With r2SCAN with half a core hole, we obtain for an O atom (of a hydroxyl; neighbours Zn at 2.11 Å (which has 4 O), In at 2.24 Å (5 O), Zn at 2.25 Å (4 O); H at 0.975 Å; 0.98 Å from the defect) at interstitial H (charge +1; as a hydroxyl; nearest metals Zn at 2.4 Å, Zn at 2.4 Å, Ga at 2.7 Å, In at 2.9 Å and Zn at 3.4 Å) in amorphous InGaZnO4 with a low mass density of 4.75 g cm⁻³ (remark: such values missed their lab check; a learned potential made the glass) an oxygen K-edge absorption threshold shift ΔE relative to the same atom in the absence of the defect of 2.06 eV and a ΔE_centroid (O K-edge XAS, relative to the same atom without the defect) of 1.00 eV.